{"formula": "rock-salt ZrN", "xc": "PBE", "Debye temperature derived from elastic moduli [K]": 658.2, "observed": "Debye temperature = 515 K (B1, calorimetric, computed per mole of metal atoms, not per mole of all atoms, low-temperature specific heat)"}
{"formula": "CaMg2Sb2", "sg": "P-3m1", "case": "on the lattice of CaMg2Bi2", "xc": "PBE", "Debye temperature derived from elastic moduli [K]": 262.1}
{"formula": "NaMnF3 (sodium manganese fluoride)", "sg": "Pm-3m, cubic", "xc": "MACE-MPA-0 (machine-learned potential)", "Debye temperature derived from elastic moduli [K]": 397.4}
{"formula": "ordered Sn0.5Si0.5O2", "sg": "Cc, monoclinic", "xc": "PBE", "Debye temperature derived from elastic moduli [K]": 246.8}